1. CH4 (space group C2/c), at 6 GPa: CHGNet 0.3.0+D3(BJ) (machine-learned potential) lowest ω_opt(Γ) (< 0 if imaginary) 111.2 cm⁻¹
2. ZrAlC2 (space group P4/mmm): DFT-LDA N(E) within ~0.2 eV of EF 0.596 states/eV per atom, mean Fermi speed 4.425 10⁵ m/s
3. Ti2ZrN3 (space group I4/mmm): PET-OMAD-S (machine-learned potential) elastic constant C44 110.0 GPa, Poisson's ratio from the Hill-averaged bulk and shear moduli 0.255, isotropic aggregate VP 8.471 km s⁻¹, polycrystalline shear wave velocity 4.861 km s⁻¹, θD from the mean sound velocity 739.9 K
4. HfPd2Si (space group P63/mmc): PET-MAD-S 1.6 (machine-learned potential) Voigt–Reuss–Hill shear modulus 77.65 GPa, modulus of elasticity (Hill average) 202.8 GPa, elastic constant C11 285.2 GPa, elastic constant C12 157.6 GPa, elastic constant C13 95.11 GPa, elastic constant C33 305.7 GPa
5. RuNb2 (space group No. 139): WC+SOC N(E) within ~0.2 eV of EF 0.929 states/eV per atom, mean Fermi speed 3.920 10⁵ m/s
6. cesium hexaiodotellurate (Cs2TeI6) (space group No. 225): r²SCAN ΔEf -1.11 eV atom⁻¹
7. Hf2CN4 (space group No. 164): DFT-LDA reciprocal of the direction-averaged inverse hole effective mass 1.566 m_0, Voigt–Reuss–Hill shear modulus 30.20 GPa, modulus of elasticity (Hill average) 86.11 GPa, elastic constant C11 255.2 GPa, elastic constant C12 175.9 GPa
8. Pb2FeLiO6 (space group No. 146): HSE maximum atom-resolved spin moment 4.126 Bohr magnetons
9. AlCu2BSe4 (space group No. 82): r²SCAN lowest ω_opt(Γ) (< 0 if imaginary) 69.25 cm⁻¹
10. Ru3NbTaW (space group No. 99): r²SCAN computed bandgap 0.00 eV
11. Ca6STeSe4 (space group No. 12): r²SCAN reciprocal of the direction-averaged inverse hole effective mass 0.467 m_0
12. CaNa2GeCl6 (space group No. 146): GGA-PBEsol low-frequency dielectric constant 11.8
13. Fe2BaPAs (space group No. 107): MS-PBEl ΔEf -0.59 eV atom⁻¹
14. Co3ZrB (space group No. 221): GGA-PBEsol Poisson's ratio from the Hill-averaged bulk and shear moduli 0.298, isotropic aggregate VP 6.719 km s⁻¹, polycrystalline shear wave velocity 3.601 km s⁻¹, θD from the mean sound velocity 535.2 K
15. SnMg2GeO6 (space group No. 146): DD-PBE0 computed bandgap 6.15 eV
16. sodium bisulfide (NaHS) (space group No. 87), (001) in-plane biaxial strain of +1.2%: SevenNet-0 (machine-learned potential) volume 19.3 A^3/atom